Task: estimate the DFT (r2SCAN) result for monoclinic Mg8Zn3GaSe12 (010) (No. 8).
Answer: γ_surf 0.46 J/m^2

Task: estimate the DFT (r2SCAN) result for VCoSi (Pnma).
Answer: shear modulus μ 122 GPa and Young modulus 302 GPa

Q: What does DFT (r2SCAN) give for trigonal LiCu2NbS4 (No. 144)?
A: The ΔH_f is -0.91 eV per atom.

Task: estimate the r2SCAN+rVV10 result for monoclinic Mg3WN4 (No. 6).
Answer: shear modulus μ 65 GPa and Young modulus 169 GPa

Task: estimate the HSEsol result for 1:2 ordered perovskite Ba3ZnTa2O9.
Answer: net magnetic moment μ 0.00 μB/atom

Q: What does DFT (r2SCAN) give for tetragonal Nb8N9 (No. 119)?
A: The ΔH_f is -1.26 eV per atom.

Q: What does DFT (r2SCAN) give for monoclinic ThN2 (No. 15)?
A: The ΔH_f is -1.29 eV per atom.

Task: estimate the DFT (r2SCAN) result for tetragonal KTi6Ru6Al2Bi2 (No. 115).
Answer: density ρ 7.50 g/cc, decomposition energy (negative if stable) 43 meV atom⁻¹, E_coh per atom 5.31 eV per atom and density of states at the Fermi level 0.36 per eV per atom